{"compound": "Ca5Al2Sb6", "space_group": "Pbam, orthorhombic", "system": "Ge_Sb center, site 4h at 0.02 0.4 0.5", "method": "r2SCAN+rVV10 with HSE06 band edges", "remark": "further charges may be stable", "unpaired electron count at charge 0": 1, "unpaired electron count at charge -1": 0.00}